Simulation summary

Si(001) with a Be4B overlayer by r2SCAN with HSE06 band edges (remark: this method failed its lab check) → electron barrier 0.57 eV, hole barrier 0.55 eV
YSi2(001) (I41/amd)/TmOI(001) (P4/nmm) by r2SCAN+rVV10 with HSE06 band edges (remark: this method failed a lab check: a barrier's change between two metals on one substrate; 4f levels left out) → electron barrier 1.59 eV, hole barrier 2.42 eV
BP(001) with a ZrZn2 overlayer by r2SCAN with HSE06 band edges (remark: this method failed its lab check) → electron barrier 1.14 eV, hole barrier 0.81 eV
a-HfO2 on SiGe3 by r2SCAN with hybrid band edges (remark: a learned potential made the glass; this method failed its lab check) → electron barrier 2.486 eV, hole barrier 2.929 eV
AlGaN2(0001) with a Zr2Rh overlayer by r2SCAN with HSE06 band edges (remark: this method failed its lab check) → electron barrier 1.08 eV, hole barrier 3.11 eV
c-BN(001) with an Au2Pb overlayer by r2SCAN with HSE06 band edges (remark: this method failed its lab check) → electron barrier 4.07 eV, hole barrier 1.71 eV
monolayer PtS2 on TiN(100) by r2SCAN+rVV10 with HSE06 band edges (remark: this method failed a lab check: a barrier's change between two contacts, against spectra) → electron barrier 0.649 eV, hole barrier 2.002 eV
Pm-3m YPd3(110) on R3m BaTiO3(11-20) by r2SCAN+rVV10 with HSE06 band edges (remark: this method failed a lab check: a barrier's change between two metals on one substrate) → electron barrier 0.19 eV, hole barrier 3.48 eV
AlP(001) with a NiAs overlayer by r2SCAN with HSE06 band edges (remark: this method failed a lab check: a barrier's change between two contacts on one III–V crystal; this method failed a lab check: a barrier's change between two nitrides or other such compounds on Si or Ge) → electron barrier 0.83 eV, hole barrier 1.43 eV
LaPd5 on InAlP2(110) by r2SCAN with HSE06 band edges (remark: this method failed its lab check) → electron barrier 1.15 eV, hole barrier 1.08 eV
Te_Si substitutional impurity at the NiSi2(110)∥Si(110) interface, areal density 1.59 × 10¹⁴ cm⁻² by DFT-r2SCAN (remark: an idealized interface; this method failed its lab check) → electron barrier 0.19 eV, hole barrier 0.59 eV
Si(001) with a Ta2Si overlayer, with Au segregated at the interface by r2SCAN with HSE06 band edges (remark: this method failed its lab check) → electron barrier 0.52 eV, hole barrier 0.60 eV